Computed values

Calculations on InAlHf₂Sc₄C₂ [I4/mmm, no. 139] with r2SCAN meta-GGA yield a formation energy of -0.73 eV/atom.

With DFT (PBEsol), we obtain for AlLuIn₂Se₅S [P1, no. 1] a formation energy of -0.89 eV/atom.

With HSE06 hybrid DFT, we obtain for tetragonal Nb₄N₃ (remark: doubtful: it includes the strain energy of another functional's geometry) a formation energy of -1.10 eV/atom.

With PET-MAD-S 1.6 (machine-learned potential), we obtain for Tl2SnPbTe3 [Cm] a formation energy of -0.37 eV/atom.

Calculations on Ti4ZnPd [Cmmm] with HSE06 hybrid DFT yield a formation energy of -0.35 eV/atom.

With r2SCAN meta-GGA, we obtain for Zn₃AuAl₂ [R3̄m, no. 166] a formation energy of 0.05 eV/atom.

As measured, Li3As (P63/mmc) has a formation enthalpy of -340 kJ/mol. With r2SCAN meta-GGA, we obtain for Li₃As (lithium arsenide) [P6₃/mmc, no. 194] a formation energy of -0.85 eV/atom.

Calculations on PtNbS₃Se [P3m1, no. 156] with DFT (PBEsol) (remark: doubtful: it includes the strain energy of another functional's geometry) yield a formation energy of -0.53 eV/atom.

Calculations on CaPdAu6 [I4/mmm] with MS0 yield a formation energy of -0.30 eV/atom.

With r²SCAN+SOC, we obtain for Sn₂InAu₂Sb [P4̄m2, no. 115] (remark: doubtful: it includes the strain energy of another functional's geometry) a formation energy of -0.07 eV/atom.

With DFT (PBEsol), we obtain for MnHg₄Se₂Te₃ [Imm2, no. 44] (remark: not the ground state) a formation energy of -0.12 eV/atom.

Calculations on In2GaTeSe2 [P3m1] with r²SCAN+D3(BJ) yield a formation energy of -0.56 eV/atom.

With SevenNet-0 (machine-learned potential), we obtain for CdAg₂GeS₃Se [Cm, no. 8] a formation energy of -0.33 eV/atom.

With HSE06 hybrid DFT, we obtain for SnPt₅ [C2/m, no. 12] a formation energy of -0.32 eV/atom.

With r2SCAN meta-GGA, we obtain for LaVO₄ (lanthanum vanadate) [I4₁/a, no. 88] (initial space group C2/c) a formation energy of -3.32 eV/atom.

With rVV10, we obtain for CsRbIBr [Imm2] (remark: doubtful: it includes the strain energy of another functional's geometry) a formation energy of -1.89 eV/atom.

Calculations on Ni₂NbW₆Ta₃ [Immm, no. 71] with r2SCAN meta-GGA yield a formation energy of 0.09 eV/atom.

Calculations on AlGaHf [Imma, no. 74] with DFT (PBEsol) yield a formation energy of -0.46 eV/atom.

With DFT (PBEsol), we obtain for GaNbO₄ (gallium niobate) [I4̄, no. 82] a formation energy of -2.34 eV/atom.

Calculations on HgPb₃S₃Te [Pmm2, no. 25] with DFT (PBEsol) yield a formation energy of -0.36 eV/atom.

With DFT (PBEsol), we obtain for Cs4Sr4P2BiAs [I4mm] a formation energy of -0.75 eV/atom.

With DFT (PBEsol), we obtain for Ba2LaSbO6 [Fm-3m] a formation energy of -2.67 eV/atom.

Calculations on CaB₂C₂ [I4/mcm, no. 140] with PET-MAD-S 1.6 (machine-learned potential) yield a formation energy of -0.48 eV/atom.

With MACE-MPA-0 (machine-learned potential), we obtain for InCuIrZr [F4̄3m, no. 216] a formation energy of -0.41 eV/atom.

With DFT (PBEsol), we obtain for NbIrRhPt [Pmmm] a formation energy of -0.61 eV/atom.

Calculations on In2NP [R3m] with PET-OMat-S (machine-learned potential) yield a formation energy of 0.06 eV/atom.

With r²SCAN-L, we obtain for RhCaTlI₆ [P312, no. 149] a formation energy of -1.01 eV/atom.

With optB88-vdW, we obtain for Bi₂Sb₂STe₅ [R3m, no. 160] (remark: doubtful: it includes the strain energy of another functional's geometry) a formation energy of -0.20 eV/atom.

With DFT-LDA, we obtain for In₂MgGeN₄ [Pm, no. 6] (remark: doubtful: it includes the strain energy of another functional's geometry) a formation energy of -0.42 eV/atom.

With HSE06 hybrid DFT, we obtain for LaCuO3 [Ama2] a formation energy of -2.04 eV/atom.

Calculations on ordered Sr₀.₅Ca₀.₅O [I4₁/amd, no. 141] with SOGGA11 yield a formation energy of -2.23 eV/atom.

Calculations on PbCaSr₂Te₄ [P2/m, no. 10] with r²SCAN+rVV10 (remark: doubtful: it includes the strain energy of another functional's geometry) yield a formation energy of -1.61 eV/atom.